First-principles data

Al4GaInP4As2 [C2]; PET-OMAD-S (machine-learned potential); longitudinal sound speed in the polycrystalline material 5.910 km s⁻¹; transverse elastic wave velocity in the polycrystal 3.253 km s⁻¹; Debye temperature from elastic wave velocities 385.6 K
monoclinic SbGaSe$_2$Te [No. 12], freestanding sheet, 1L; vdW-DF-C09; average DOS within approximately ±0.2 eV of the Fermi level 0.306 states/eV per atom
rhombohedral IrAl$_3$ [No. 166]; r²SCAN (remark: doubtful); mean Fermi speed 6.729 10⁵ m/s
monoclinic SnGeSeTe [No. 6], freestanding sheet, 2-layer stack; HSE06@PBE; computed band-gap energy 0.51 eV
demicheleite-(Br) (BiSBr), neutral S$_\text{Br}$ center, 24-atom supercell, elemental reference states; PBE+D3(BJ); energy of formation 2.13 eV
monoclinic Ga$_3$Al$_2$As$_5$ (010) surface [No. 8], t$_{film}$ = 8.1 Å; PBE+D3 (remark: doubtful: it includes the strain energy of another functional's geometry); E$_{surf}$ 0.84 J m-2
tetragonal TlInTe2 [I4/mcm]; LDA (remark: doubtful: it includes the strain energy of another functional's geometry); formation energy -0.27 eV/atom
orthorhombic NbMo$_2$ [No. 69]; WC; computed band-gap energy 0.00 eV
InGaNAs [P3m1], (11-20) surface, 7.5 Å film; LDA; computed direct band gap 0.544 eV
hexagonal Na3P [P63/mmc]; LDA; computed direct band gap 0.543 eV
trigonal W$_2$SSe$_3$ [No. 156], neutral Se$_\text{S}$ center, supercell size: 24 atoms; PBE+D3(BJ); mean radial shift ⟨Δr⟩ of the defect's first neighbours (negative if inward) 0.028 Å; largest atomic shift in the host crystal 0.028 Å
Sr2HfSnO6 [I4/m]; SevenNet-l3i5 (machine-learned potential) (remark: doubtful: the cell and its end members may not have kept one structure); alloy formation enthalpy from the I4/mcm parent compounds SrSnO$_3$ and SrHfO$_3$ -14.66 meV atom⁻¹
monoclinic GaAl$_2$As$_2$Sb [No. 8]; GGA-PBE; min. internuclear distance 2.486 Å
monoclinic SnSi$_4$ [No. 8], Al$_\text{Sn}$ center (site 2 of 2), 1/6 substitution; PET-OMat-S (machine-learned potential); substitution energy -0.16 eV
monoclinic KH$_2$OBr$_2$Cl [No. 7]; MACE-MPA-0 (machine-learned potential); isotropic shear modulus μ (Hill approximation) 2.25 GPa; Hill-averaged Young's modulus 5.94 GPa; frequency of the highest optical mode at Γ in the computed cell 3670 cm-1; Hill-averaged Poisson ratio 0.324; longitudinal sound speed in the polycrystalline material 1.961 km s⁻¹; transverse elastic wave velocity in the polycrystal 1.002 km s⁻¹
TiSi [Cmmm], neutral H interstitial, 32-atom cell, Si-rich; GGA-PBEsol; energy of formation 0.61 eV